Computed values

Task: estimate the transition-state theory on rev-vdW-DF2//r2SCAN+rVV10 (no better than guessing on published processes) result for the initial uptake of tricarbonyl(trimethylenemethane)ruthenium after the inhibitor N,N-dimethylaniline (100 Pa; a layer with a one-molecule gap in each cell wherever it stays) on clean TiN(100) vs. a-SiO<sub>2</sub> with 4.1 OH/nm² (at 10 Pa precursor) (remark: this method missed its lab check on sticking probabilities; first steps on ideal surfaces, not a film's selectivity; one patch of a glass that a learned potential made; the limits are for a further step that takes 1 s or no time; the reference surface relaxed to a lower form; the slab has a lower form; this approach missed its lab check on selectivity).
Answer: lower limit of the base-10 logarithm of the rate of uptake on TiN(100) relative to that on SiO<sub>2</sub> at 150 °C 2.6, lower limit of the base-10 logarithm of the rate of uptake on TiN(100) relative to that on SiO<sub>2</sub> at 250 °C -0.4, lower limit of the base-10 logarithm of the rate of uptake on TiN(100) relative to that on SiO<sub>2</sub> at 350 °C -2.2, log10 of the TiN(100)/SiO<sub>2</sub> uptake rate ratio, upper limit, at 150 °C 7.3, log10 of the TiN(100)/SiO<sub>2</sub> uptake rate ratio, upper limit, at 250 °C 7.9 and log10 of the TiN(100)/SiO<sub>2</sub> uptake rate ratio, upper limit, at 350 °C 8.5